Calculated properties

rhombohedral Hf<sub>2</sub>GaC (R-3m, rhombohedral) (uniaxial strain ∥ [11-20]: +1.5%) was studied in PBEsol (remark: without LO-TO splitting), where its highest zone-center phonon equals 609 cm-1.